Simulation summary

compound & space group & theory & result \\
\hline
CePS & Pnma & r2SCAN & spontaneous magnetization 0.17 T; spin polarization at E_F 79 % \\
Rb2HgU3Se8 & P1 & r2SCAN+rVV10 & spontaneous magnetization 0.048 T \\
In3Zn2Y3 & #63 & r2SCAN & spontaneous magnetization 0.056 T; spin polarization at E_F 27 % \\
Am2SiO7C & #2 & r2SCAN & spontaneous magnetization 1.04 T \\
PuBiCeO2 & #107 & r2SCAN & spontaneous magnetization 0.63 T; spin polarization at E_F 79 % \\
Co7Ti2 & #69 & r2SCAN & spontaneous magnetization 1.02 T; spin polarization at E_F -47 % \\
Co2CuBaCl8 & #2 & r2SCAN+U+rVV10 & spontaneous magnetization 0.21 T \\
V4Zn2O9 & #2 & r2SCAN+U & spontaneous magnetization 0.46 T \\